Simulation summary

## amorphous In-Ga-Zn oxide (In:Ga:Zn = 2:1:2), O atom (neighbours Ga at 1.91 Å (which has 4 O), Zn at 2.02 Å (4 O), Zn at 2.15 Å (4 O), In at 2.18 Å (5 O); 2.38 Å from the defect) at an O vacancy (charge +2; the missing O was bonded to 1 In, 1 Ga and 2 Zn; nearest metals Ga at 2.1 Å, Zn at 2.4 Å, In at 2.6 Å, Zn at 2.8 Å and In at 3.1 Å)
LAK with a full core hole on r2SCAN geometries results
remark: such values missed their lab check; a learned potential made the glass; includes a lasting rearrangement of the glass
O K-edge absorption onset shift relative to the same atom without the defect: 0.32 eV
O K-edge absorption centroid shift relative to the same atom without the defect: -0.15 eV

## hydroxylated rutile SnO2(110), with 4.7 terminal OH and 4.7 bridging OH per nm², ordered monolayer of the aminosilane C10H17NSi (O-H* + R-SiMe2(NMe2) → O-SiMe2R* + HNMe2, R = phenyl), grafting density 3.11 molecules/nm², 2 per simulation cell
BEEF-vdW on rev-vdW-DF2 geometries results
remark: this kind of calculation missed its lab check; sensitive to the slab's thickness; such changes were mostly too negative
coating-induced vacuum level shift without band bending: -0.33 eV

## clean Ir(111), band of the symmetric Si-C stretch of CH3 bonded to Si (one mode per cell) at the reacting site after the step SiHMe3 → SiMe3* + H*, cell area 1.0 nm²
PBEsol results
remark: the product may have lower forms
avg. bond length (stretching bonds): 1.883 Å

## the reaction CHCCHCHCHCC* + O* → CCCHCHCHCC* + OH* on Rh(100)
rev-vdW-DF2 results
remark: not checked against measurements
reaction energy E_rxn, non-interacting separate adsorbates: 0.25 eV

## amorphous Ga-Zn oxide (Ga:Zn = 5:1), O atom (bonded to 3 Ga; 3.00 Å from the defect) at interstitial H (charge +1; as a hydroxyl; nearest metals Ga at 2.4 Å, Ga at 2.4 Å, Ga at 2.8 Å, Ga at 3.0 Å and Ga at 3.1 Å)
r2SCAN results
remark: such values missed their lab check; a learned potential made the glass
oxygen-17 quadrupolar coupling C_Q: 4.04 MHz
EFG asymmetry parameter η: 0.69

## amorphous In-Zn oxide (In:Zn = 1:3), O atom (bonded to 2 In and 2 Zn; 3.45 Å from the defect) at interstitial H (charge -1; as a hydroxyl; nearest metals Zn at 2.4 Å, Zn at 2.9 Å, In at 2.9 Å, Zn at 2.9 Å and In at 3.0 Å)
LAK on r2SCAN geometries results
remark: such values missed their lab check; a learned potential made the glass; it may ionize in a larger cell; metals trap two of the electrons, and in HSE06 such forms are almost never as stable as charge +1; includes a lasting rearrangement of the glass
oxygen-17 quadrupolar coupling C_Q: -2.46 MHz

## amorphous indium-zinc oxide (1:1 In:Zn), O atom (bonded to 1 In and 3 Zn at 1.93 to 2.15 Å), defect-free, melt-quenched sample 6
HSE06 on r2SCAN geometries results
remark: such values missed their lab check; a learned potential made the glass
oxygen-17 quadrupolar coupling C_Q: 1.61 MHz

## aqueous wet-etch step in which water, with help from H3PO4, breaks the Si-O bond of the low-k OSG model Si(CH3)3-OH, 3 extra explicit H2O, [etchant] = 1 M, direct, adduct-free alternative to the lowest pathway found
ωB97M-V/SMD//B3LYP-D4 results
remark: this method missed its lab check
ΔG‡ at 25 °C (maximum rise in G from the reactants or any prior minimum): 80.2 kJ/mol

## otherwise clean Si(001)-2×1, band of the C-H stretch of CH bonded to three Si (one mode per cell) at the reacting site before the step Cl* + H* → HCl(g) (at neighbouring atoms of two dimers in one row (Si-Cl and C-H)), 2.4 nm² cell
PBEsol results
avg. bond length (stretching bonds): 1.110 Å

## GaP (gallium phosphide), Ga vacancy neighboring a H interstitial, charge 0, spin 1, about C3v symmetry, nucleus: Ga with 4 P at 2.34 to 2.37 Å, 2.34 Å from the atom with the most spin, mean of 3 alike
DD-PBE0 on HSE06 geometries results
spin-up minus spin-down electron count in the atom's Voronoi cell: 0.005 electrons

## Al(N(CH3)2)Cl* → AlCl* + N(CH3)2* on the Al-terminated NiAl(100) surface
RPBE//rev-vdW-DF2 results
remark: this method puts whole depositions too far uphill
reaction energy E_rxn, non-interacting separate adsorbates: -0.30 eV

## gaseous Mo(acac)3⁻, triplet, anion of: tris(acetylacetonato)molybdenum
PBE0-D3(BJ)//ωB97X-D3(BJ) results
quintet-state electronic energy with respect to the triplet state: 0.53 eV

## GaN (gallium nitride), As-on-N substitution neighboring a Fe-on-Ga substitution, charge +2, spin 5/2, about Cs symmetry, nucleus: N with 1 Fe at 1.91 Å and 3 Ga at 1.95 to 1.99 Å, 1.91 Å from the atom with the most spin, mean of 2 alike
r2SCAN on HSE06 geometries results
remark: a state with opposed spins is lower; not HSE06's ground state; not a gapped ground state in this method
quadrupolar coupling constant C_Q for nitrogen-14: 0.56 MHz
spin-up minus spin-down electron count in the atom's Voronoi cell: 0.188 electrons

## amorphous gallium-zinc oxide (2:1 Ga:Zn), O atom (neighbours Ga at 1.87 Å (which has 4 O), Ga at 1.88 Å (5 O), Zn at 1.96 Å (3 O)), pristine structure from quench run 4, 1 eV line broadening, absolute energy scale set by the measured peak of ZnO
r2SCAN with a full core hole results
remark: such values missed their lab check; a learned potential made the glass
O K-edge absorption onset at a cross section of 0.25 Mb: 532.76 eV
absorption-weighted mean photon energy ⟨E⟩ at the O K edge from 528 to 548 eV: 538.58 eV
E_peak (O K-edge XAS, peak 1 of 2): 534.2 eV
O K-edge NEXAFS peak energy (2nd peak out of 2): 538.0 eV

## vacuum-separated Hf0.5Zr0.5O2 (101) slab containing 8 cation planes and constructed from the non-centrosymmetric orthorhombic structure (space group Pca2_1), slab with 1 additional O per side in a 37 Å² cell forming surface peroxide, c as the polar axis, Hf planes alternating with Zr planes
r2SCAN+rVV10 results
remark: not checked against measurements; it may have no barrier to the lower form; only metastable
bulk-referenced out-of-plane strain between cation planes 1 and 2 (labeled from the face with positive bound polarization charge): -25.0 %
bulk-referenced out-of-plane strain between cation planes 2 and 3 (labeled from the face with positive bound polarization charge): 13.5 %
bulk-referenced out-of-plane strain between cation planes 3 and 4 (labeled from the face with positive bound polarization charge): -6.0 %
bulk-referenced out-of-plane strain between cation planes 4 and 5 (labeled from the face with positive bound polarization charge): 1.1 %
bulk-referenced out-of-plane strain between cation planes 5 and 6 (labeled from the face with positive bound polarization charge): 1.0 %
bulk-referenced out-of-plane strain between cation planes 6 and 7 (labeled from the face with positive bound polarization charge): 4.2 %

## monoclinic ZrO2(-111), bare, reaction InMe3 → InMe2* + Me* (dissociative adsorption), 1.33 nm² supercell
HSE06-D3(BJ)//r2SCAN+rVV10 results
remark: not checked against measurements
initial-state adsorption energy ΔE_ads (negative if energetically favourable): -1.62 eV
reaction energy ΔE (separated reactants → product): -1.44 eV
ΔE from isolated reactants to the product in its lowest-energy configuration found: -1.43 eV

## amorphous In2O3 (a-In2O3), O atom (bonded to 3 In; 2.98 Å from the defect) at an O vacancy with one H 3.8 Å away (charge -1; as H on metal; the missing O was bonded to 3 In; the metals nearest to the vacant site are In at 1.8 Å, In at 1.9 Å, In at 2.2 Å, In at 3.5 Å and In at 3.5 Å)
r2SCAN results
remark: not checked against measurements; a learned potential made the glass; it may ionize in a larger cell; metals trap two of the electrons, and in HSE06 such forms are almost never as stable as charge +1; without the cell's charged background, about 0.2 eV higher per unit of positive charge; with the core hole its sign may differ
O 1s XPS binding energy shift (initial-state approximation) referenced to the mean of all O sites in the defect-free film: -0.37 eV
change in the atom's initial-state O 1s binding energy on introducing the defect: -0.27 eV

## ZnTe (F-43m), O on Te's site, neutral, O relaxed off the site, 1e20 defects/cm³
r2SCAN + T-matrix and Boltzmann transport results
remark: this method missed its lab check
relative lowering of the 300 K lattice thermal conductivity: 56 %
excess thermal resistivity at 300 K: 69 m K/kW

## Cu (copper) (Fm-3m), Br atom adsorption on the (100) surface, surface: vicinal (9 -1 1), unreconstructed, step direction: [011], terrace width: 11.4 Å, coverage: 1 Br per 7.6 Å of step, site: terrace center, Cu neighbors: 2 (terrace)
PBEsol results
remark: not checked against measurements; on a coarse k-mesh; may be a saddle
energy relative to the most stable mid-terrace site: 0.23 eV

## AlMe2(OiPr) adsorbed on fluorinated anatase TiO2(101), with 5.2 terminal F and 5.2 bridging F per nm², coverage 0.86 per nm², intact
r2SCAN+rVV10 results
Bader charge on the adsorbate (net, positive for electron loss): 0.34 e
vacuum-level change caused by the adsorbate: -0.92 eV

## WCl6* → WCl5* + Cl* on tetragonal WSi2(112), Si-terminated, 3.2 N(CH3)2 nm⁻² precoverage, surface cell area 1.24 nm²
harmonic transition-state theory on optB88-vdW//rev-vdW-DF2 results
remark: the same calculation in rev-vdW-DF2 missed its lab check on clean surfaces' barriers; it may split as it lands; may be too fast, as any rise to the separated fragments isn't counted
log10 k_f(200 °C) in s⁻¹: 11.9
log10 k_f(300 °C) in s⁻¹: 12.0
log10 k_f(400 °C) in s⁻¹: 12.1

## gaseous Ti(C5Me5)H3⁺, doublet, rearranged, cation of: trihydrido(pentamethylcyclopentadienyl)titanium
ωB97X-D3(BJ) results
ZPE correction: 6.742 eV

## GaAlAs2 (P-4m2) doped with cadmium to 3.4×10²⁰ cm⁻³ (3.12% of the aluminum sites), ordered alloy, periodic dopants in charge state q = 0, undoped lattice parameters from r2SCAN, w/o SOC
TASK on r2SCAN geometries results
remark: not checked against measurements
free-hole count per dopant: 1

## amorphous In-Ga-Zn oxide (In:Ga:Zn = 2:3:1), In atom (bonded to 5 O; 3.53 Å from the defect) at an O vacancy holding two H (charge +2; as one H on metal and a hydroxyl; the missing O was bonded to 2 In and 1 Ga; nearest metals Ga at 1.8 Å, In at 2.1 Å, In at 2.5 Å, Ga at 2.9 Å and Zn at 3.1 Å)
r2SCAN results
remark: such values missed their lab check, which had only other elements; a learned potential made the glass
QCC C_Q for In-115: 309 MHz
EFG asymmetry parameter η: 0.66